Computed values

According to HSE06 + spin-orbit coupling, electrons in Na2CaP4O12 (P4/nbm) has an absolute Seebeck coefficient S(T = 900 K) at doping level N = 1e+18 cm⁻³ of -551 uV/K, an absolute Seebeck coefficient S(T = 900 K) at doping level N = 1e+19 cm⁻³ of -354 uV/K and an absolute Seebeck coefficient S(T = 900 K) at doping level N = 1e+20 cm⁻³ of -171 uV/K.

According to r2SCAN, Pr2O2(CN2) (P-3m1) has a vibrational free energy at 50 K of 80 meV/atom, a vibrational free energy at 100 K of 79 meV/atom, a vibrational free energy at 200 K of 68 meV/atom, a vibrational free energy at 298 K of 51 meV/atom, a vibrational free energy at 600 K of -39 meV/atom and a vibrational free energy at 1000 K of -210 meV/atom.